Calculated properties

- ordered Si0.5Sn0.5 [Imm2], at 2 gigapascals: DFT-r2SCAN longest distance from Si to its first shell of neighbours 2.605 Å, change in volume -3.157 %
- orthorhombic PtSi [Pnma], +2% uniaxial strain along [001]: DFT-r2SCAN longest distance from Si to its first shell of neighbours 2.854 Å, mean transverse strain -0.663 %
- CdSnSiO5 [C2/c], at 8 gigapascals: DFT-HSE06 longest distance from Si to its first shell of neighbours 1.626 Å, change in volume -6.702 %
- SiGe [Imm2], at 1 GPa: DFT-r2SCAN longest distance from Si to its first shell of neighbours 2.415 Å, change in volume -1.255 %
- CrB-type CaSi [Cmcm]: DFT-r2SCAN longest distance from Si to its first shell of neighbours 2.442 Å
- ordered Sn0.375Si0.125Ge0.5 [Amm2]: DFT-r2SCAN longest distance from Si to its first shell of neighbours 2.603 Å
- magnesium metasilicate post-perovskite: DFT-r2SCAN longest distance from Si to its first shell of neighbours 1.804 Å
- Cu2SiS3 [Cmc21], -1% biaxial strain in the (001) plane: DFT-HSE06 longest distance from Si to its first shell of neighbours 2.244 Å, strain normal to the (001) plane 0.571 %
- ordered Sn0.6Si0.4 [Imm2], +0.5% [010] uniaxial strain: DFT-r2SCAN longest distance from Si to its first shell of neighbours 2.631 Å, mean transverse strain -0.114 %
- PbSi3CGe3 [Amm2], +1.5% biaxial strain in the (010) plane: DFT-r2SCAN longest distance from Si to its first shell of neighbours 2.164 Å, strain normal to the (010) plane -1.181 %
- open-framework Si (Si24) [Cmcm], +0.8% uniaxial strain along [010]: DFT-HSE06 longest distance from Si to its first shell of neighbours 2.384 Å, mean transverse strain -0.164 %
- ZnSiPSb [Cc], +1.5% biaxial strain in the (001) plane: DFT-r2SCAN longest distance from Si to its first shell of neighbours 2.587 Å, strain normal to the (001) plane -1.440 %